Simulation summary

ωB97M(2)//PBE0-D3(BJ) predicts that the gas-phase reaction RuCp(allyl)(CO) + NH3 → Ru(allyl)(NH2)(CO) + CpH (remark: not checked against measurements; the saddle lies below the separated products; the barrier from the reactants' complex may be much higher) has a single-step enthalpy barrier at 298 K from separated reactants of 194.2 kJ mol⁻¹.
ωB97M-V//ωB97X-D3(BJ) predicts that the gas-phase abstraction Ir(EtCp)(cod) + H → Ir(cyclo[C(CH2CH2)CHCHCHCH])(cod) + H2 (cod: 1,5-cyclooctadiene) (remark: this method missed its lab check on activation energies) has an enthalpy of the doublet transition state relative to the separated reactants at 298 K of 36.9 kJ mol⁻¹.
r2SCAN-D4//PBE0-D3(BJ) predicts that the gas-phase reaction Zr(NMe2)3(OEt) → Zr(NMe2)3(OH) + C2H4 (remark: not checked against measurements) has a single-step barrier height in enthalpy at 298 K of 259.5 kJ mol⁻¹.
r2SCAN-D4//PBE0-D3(BJ) gives the gas-phase reaction Al(CH3O)I2 → AlHI2 + HCHO (remark: the same calculation in ωB97M-V missed its lab check on main-group barriers; the saddle lies below the separated products) an activation enthalpy of an individual reaction step at 298 K of 175.6 kJ mol⁻¹.
ωB97M(2)//PBE0-D3(BJ) predicts that the gas-phase reaction V(NMe2)4 → VH(NMe2)3 + MeN=CH2 (remark: not checked against measurements) has a single-step barrier height in enthalpy at 298 K of 197.1 kJ mol⁻¹.
r2SCAN-D4//PBE0-D3(BJ) gives the gas-phase reaction Ga(iPr-amd) + H2O → Ga(OH) + HiPr-amd (iPr-amd: N,N'-diisopropylacetamidinato) (remark: not checked against measurements; the saddle lies below the separated products; the reactants first form a complex; the barrier from the reactants' complex may be much higher) a single-step enthalpy barrier at 298 K from separated reactants of -28.2 kJ mol⁻¹.
r2SCAN+rVV10//PBE0-D3(BJ) predicts that the gas-phase reaction Al(CH3CH(CH2)CH3)I2 → Al(CH3)I2 + CH3CHCH2 (remark: the same calculation in ωB97M-V missed its lab check on main-group barriers) has an activation enthalpy of an individual reaction step at 298 K of 130.0 kJ mol⁻¹.
PW6B95-D3(BJ)//ωB97X-D3(BJ) gives the gas-phase oxidative addition Ru(C2H5)Cp(CO) + SiH2Cl2 → RuH(SiHCl2)(C2H5)Cp(CO) (remark: the same calculation in ωB97M-V missed its lab check on activation energies) a 298 K activation enthalpy for the singlet channel measured from the separated-reactant asymptote of 36.5 kJ mol⁻¹.